First-principles data

| formula | symmetry | method | electron mass (at 5° from [101]) [m_e] | electron mass (along b) [m_e] | electron mass (along [10−1]) [m_e] |
|---|---|---|---|---|---|
| monoclinic Ag2HgSnF8 | No. 10 | DFT (r2SCAN) | 0.44 | 0.62 | 0.67 |